t-HfO2, point defect Er(Hf) by r²SCAN with HSE06 band edges (remark: a further charge may be stable; this method missed its lab check) => only stable charge state -1 e
cubic BAs (space group F-43m), interstitial Ni by r²SCAN with HSE06 band edges (remark: a lower state may be missing; a further charge may be stable) => only stable charge state 0.00 e
CuAu-ordered Ga0.5Al0.5As, point defect Na(i), alloy with an ordered atomic arrangement by DD-RSH-CAM (remark: a lower state may be missing; the carriers may be the host's own; a further charge may be stable; this method missed its lab check) => only stable charge state 1 e
4H-SiC (space group #186), point defect Hf(Si), 2a site, CN = 4 (C), d_avg = 1.88 Å by r²SCAN with HSE06 band edges => only stable charge state 0.00 e
alpha-SnO, point defect Ge(Sn) by HSE06 (remark: this method missed its lab check) => only stable charge state 0.00 e
GeAsSe (space group #52), point defect Na(i) by HSE06 (remark: the carriers may be the host's own; a lower state may be missing; a further charge may be stable; this method missed its lab check) => only stable charge state 1 e
α-Ga2O3 (space group #167), point defect In(Ga) by r²SCAN with HSE06 band edges => only stable charge state 0.00 e